Simulation summary

B2GP-PLYP-D3(BJ)//ωB97X-D3(BJ) predicts that gaseous Ag(MeCp) (name: (methylcyclopentadienyl)silver) (remark: not checked against measurements) has an ionization energy (adiabatic) of 6.95 eV.
HSE06 on r2SCAN+rVV10 geometries predicts that wurtzite AlN with Hf on 6.25% of the cation sites and compensating vacancies on 2.08% of the cation sites ((0001) film at +3% biaxial strain, one quasi-random Al44Hf3N48 cell, lowest unconstrained path found for polarization reversal in 48 formula units) (remark: not checked against measurements) has an energy barrier to polarisation reversal, ΔEb of 64.3 meV per formula unit.
optB86b-vdW gives a parallel bilayer of GaSe-type InS sliding from AbbA BccB to AbbA CaaC stacking (sites lettered from the bottom, anions in capitals) (remark: not checked against measurements) a shear domain wall energy (Frenkel-Kontorova model) of 0.674 eV/nm, a FK-model line energy of a tensile stacking boundary of 1.130 eV/nm and a tensile domain-wall width w from the Frenkel-Kontorova (FK) model of 5.51 nm.
DFT-r2SCAN predicts that an O atom (bonded to 3 In and 1 Zn; 2.14 Å from the defect) at an O vacancy with one H 3.4 Å away (charge -1; as H on metal; the missing O was bonded to 3 In and 1 Zn; the metals nearest to the vacant site are Zn at 1.6 Å, In at 1.9 Å, In at 1.9 Å, In at 2.8 Å and In at 3.4 Å) in amorphous In-Zn oxide (In:Zn = 1:1) (remark: not checked against measurements; a learned potential made the glass; it may ionize in a larger cell; metals trap two of the electrons, and in HSE06 such forms are almost never as stable as charge +1; without the cell's charged background, about 0.2 eV higher per unit of positive charge; with the core hole its sign may differ) has an initial-state ΔBE(O 1s) vs. the O mean in the defect-free film of -0.09 eV and an O 1s binding energy shift in the initial-state approximation, relative to the same atom without the defect of -0.25 eV.
rev-vdW-DF2 gives AlH(CH3)2 adsorbed on Al/Ni-terminated NiAl(110) precovered with 3.2 CH2CHCH2 per nm² (0.94 nm² cell) (remark: this method missed its lab check on clean surfaces) an adsorption energy E_ads (negative = bound) of -1.74 eV and a change in adsorbate binding energy from the clean surface (positive = weakened, negative = strengthened) of 0.04 eV.
LAK on r2SCAN geometries gives an O atom (bonded to 2 In, 1 Ga and 1 Zn; 3.11 Å from the defect) at an O vacancy with one H 2.3 Å away (charge -1; as H on metal; the missing O was bonded to 3 In and 1 Ga; the metals nearest to the vacant site are In at 1.9 Å, In at 1.9 Å, Ga at 2.1 Å, In at 2.6 Å and Ga at 3.6 Å) in InGaZnO4 in the amorphous phase (remark: such values missed their lab check; a learned potential made the glass; it may ionize in a larger cell; metals trap two of the electrons, and in HSE06 such forms are almost never as stable as charge +1; the sign means little, as η is near 1) a ¹⁷O NMR quadrupolar coupling parameter C_Q of 1.02 MHz.
optB88-vdW//rev-vdW-DF2 gives SiH2Cl2* → SiH2Cl* + Cl* on W-precovered, Si-terminated tetragonal WSi2(112) (18.5 W/nm²) (1.24 nm² surface supercell) (remark: not checked against measurements; the surface itself rearranges; an adsorbed state may be short-lived; it may split as it lands; the layer is metastable) a ΔrE for separately adsorbed species of -1.20 eV.
HSE06 ΔSCF on r2SCAN+rVV10 geometries gives an O atom (in C5HF6O2, which has no bond to the surface; bonded to C; accepting 2 H bonds from O; one of 2 alike) of reacted hexafluoroacetylacetone (enol) (split into C5HF6O2 (with no bond to the surface) and H (on O)) on (0001) face of GaN with three quarters of its outermost gallium atoms bound to OH and the remainder to H2O (coverage 0.95 × 10¹⁴ cm⁻²) (remark: not checked against measurements; the slab has an unscreened polarization field; the surface is metastable, as it has a lower form; other products may be lower) a core-level O 1s binding-energy shift relative to O bonded to C in gaseous Hhfac of -2.52 eV.
r2SCAN+rVV10 gives the reaction SiH2Cl* → SiH2* + Cl* (decomposition of an adsorbed fragment; the group's Cl moves to a surface Si atom that is three or more bonds from its site, and its Si atom bonds to a surface Si atom that is two bonds from its site) at the two atoms of one dimer (Si-SiH2Cl and Si-Cl) on otherwise clean silicon(001)-2×1, strained by +1.5% in-plane (surface cell area 2.44 nm²) (remark: not checked against measurements; the reference surface relaxed to a lower form) a reaction energy for forming the product at the most favorable site found of -0.76 eV.
DFT-HSE06 gives a Si vacancy near the interface of Si2N2O on Si(001) (5.2 Å into the Si from interface 1, at a site bonded to 4 Si) (remark: one site in one model; this method missed its lab check) a Fermi contact coupling of 29Si at the atom carrying the most spin, charge state +1 of -199.7 MHz.
DFT-PBEsol predicts that S_Pt in Pt (remark: it may have changed its form; this method missed its lab check) has a ΔEf at -2% biaxial strain in the (111) plane, lowest-energy defect orientation of 9 meV and a change in defect formation energy at -1% strain under uniaxial stress along [100], most favorable orientation of -17 meV.
r2SCAN+rVV10 gives an adatom of Au on free-standing monolayer WSe2 (2H) under 2% biaxial tension (remark: not checked against measurements) an E_form (neutral, fcc Au reference) of 2.86 eV.
PBEsol on rescaled r2SCAN geometries gives a substrate-free layer, 1.16 nm thick, parallel to the (101) plane of HfAl3 in #139 (D022, 13 layers thick, both faces Al-terminated, termination plane 0.90 Å over the next Al layer, T = 300 K, conduction along [010]) (remark: not checked against measurements; partly reconstructed from the ideal cut) a ballistic conductance normalised to width of 5.64 G₀/nm, a Sharvin conductance per unit area of 0.375 ×10¹⁵ S/m², a (G_bal/A)/(G_bal/A)_bulk of 0.721 and a bulk-normalized conductivity (CRTA, same τ as bulk) of 0.603.
binary-encounter-Bethe (BEB) theory on G0W0 levels//ωB97X-D3(BJ) gives gaseous PdF2 (name: palladium difluoride) (remark: not checked against measurements; a ground state's spin is unsure) an electron-impact ionisation rate coefficient for Maxwellian electrons at kT = 2 eV of 6.4e-17 m³/s, an electron-impact ionisation rate coefficient for Maxwellian electrons at kT = 3 eV of 7.6e-16 m³/s, an electron-impact ionisation rate coefficient for Maxwellian electrons at kT = 5 eV of 6.6e-15 m³/s and an electron-impact ionisation rate coefficient for Maxwellian electrons at kT = 10 eV of 4.2e-14 m³/s.
rev-vdW-DF2 gives an ordered monolayer of the carboxylic acid C19H38O2 (R-COOH → RCOO* + H*, R = octadecyl, H* on a surface anion) on pristine (10-10) face of AlN (packing density 4.32 molecules/nm², 2 per supercell) (remark: this kind of calculation missed its lab check; such changes were mostly too negative) a work function shift ΔΦ on coating (vacuum-level step, excluding band bending) of -0.65 eV.
ωB97X-D3(BJ) gives the transition state of the gas-phase protolysis Ti(CH3)2Cp2 + HI → Ti(CH3)2CpI + CpH (step 2 of 2 on the singlet surface) a r(Ti–C) of the scissile bond of 2.55 Å, a Mayer bond index of the Ti-C bond that the reaction cleaves of 0.99, a r(H–I) of the scissile bond of 2.54 Å, a Mayer bond index of the H-I bond that the reaction cleaves of 0.14, a Ti–I distance (bond formed in the reaction) of 3.77 Å and a Ti-I Mayer bond order (bond formed by the reaction) of 0.32.